Computed values

HfZr2TaSi4 [Pmmm, No. 47], at 4.5 GPa
functional: r2SCAN meta-GGA
density of states within about 0.2 eV of the Fermi energy: 0.442 states/eV per atom

ordered CdSe0.2Te0.8 [I4/mmm, No. 139]
functional: DFT (PBEsol)
density of states within about 0.2 eV of the Fermi energy: 0.431 states/eV per atom

ZrTiN2 [R-3m], at 5 GPa
functional: PBE+SOC
density of states within about 0.2 eV of the Fermi energy: 0.391 states/eV per atom

Na4MgCd [I422]
functional: DFT-LDA
density of states within about 0.2 eV of the Fermi energy: 0.468 states/eV per atom